DFT results

Within HSE06, Co3TlS5 (C2/m, #12) is found to have a calculated band gap of 0.8 eV.

Within HSE06, As18H16S22 (P-1, #2) is found to have a calculated band gap of 2.8 eV.

Within HSE06, Hg2CdTeSe2 (Cmc21) is found to have a calculated band gap of 0.5 eV.

NiCe4Sb4 (P6_3/mmc, #194) was studied in r2SCAN, where its calculated band gap equals 0.0 eV.

Within HSE06, VKN2 (R3, #146) is found to have a calculated band gap of 1.6 eV.

Within r2SCAN, CdHgSi2As4 (I-4, #82) is found to have a calculated band gap of 0.6 eV.

MoCa3O6 (P2_1/c, #14) was studied in DD-r²SCANH with spin-orbit coupling, where its calculated band gap equals 4.6 eV.

Within HSE06, Nb2O11S2 (R32, #155) is found to have a calculated band gap of 3.8 eV.

Within HSEsol, Ba24RhSb5I30 (C2/m) is found to have a calculated band gap of 1.9 eV.

Within G0W0 with spin-orbit coupling, Li2MgSn2Se4 (R3m) is found to have a calculated band gap of 1.0 eV.

Within r²SCAN+rVV10, In3CuP2Te2 (P-4m2, #115) is found to have a calculated band gap of 0.3 eV.

Within r²SCAN+rVV10, Mg4ZnSe5 (I-4) is found to have a calculated band gap of 3.0 eV.

SrGa2(SeO3)4 (P-1) was studied in HSE06, where its calculated band gap equals 5.7 eV.

SnSrRb2O4 (I-4, #82) was studied in HSE06, where its calculated band gap equals 4.1 eV.

MgNa2Cl4 (Imma, #74) was studied in HSE06, where its calculated band gap equals 6.3 eV.

GaC2H6TeCl (P1) was studied in HSE06, where its calculated band gap equals 2.8 eV.

Mg3AsN (P6_3/mmc, #194) was studied in HSE06, where its calculated band gap equals 1.9 eV.

Within HSE06, scheelite SrWO4 (I41/a) is found to have a calculated band gap of 6.0 eV.

Within r²SCANh, W24N47Cl (P1) is found to have a calculated band gap of 1.0 eV.

InGa3Sb2As2 (P21) was studied in HSE06, where its calculated band gap equals 0.8 eV.

Al7GaN8 (Cm, #8) was studied in HSE06, where its calculated band gap equals 5.2 eV.

Within HSE06+D3, CuBiF8 (P-1, #2) is found to have a calculated band gap of 1.6 eV.

copper metavanadate (CuV2O6) (Pbcn, #60) was studied in HSE06, where its calculated band gap equals 3.0 eV.

BiNi2La6 (Immm, #71) was studied in r2SCAN, where its calculated band gap equals 0.0 eV.

Within HSE06, alpha-lanthanum metaborate is found to have a calculated band gap of 7.4 eV.

Within HSE06, SnMgK2O4 (Pca2_1, #29) is found to have a calculated band gap of 4.4 eV.

Within HSE06, Mg7Al2W4Mo4N18H2 (P-3m1) is found to have a calculated band gap of 0.8 eV.

AlRu3Ti3NaTe (I-4m2, #119) was studied in r2SCAN, where its calculated band gap equals 0.0 eV.

Within HSE06, Ti3Ac4O12 (I4/mmm, #139) is found to have a calculated band gap of 2.4 eV.

Within HSEsol, IrIn19Bi12O48 (R-3, #148) is found to have a calculated band gap of 2.6 eV.

Within r²SCAN+rVV10, Ca4HfP2Se3 (R-3m) is found to have a calculated band gap of 0.4 eV.

In experiments on Zn2TiO4 (cubic inverse spinel, Fd-3m), the optical gap is 3.56 eV (direct Tauc plot, phase assigned within multiphase powder, diffuse reflectance Tauc plot). zinc orthotitanate (Zn2TiO4) (Imma, #74) was studied in HSE06, where its calculated band gap equals 3.3 eV.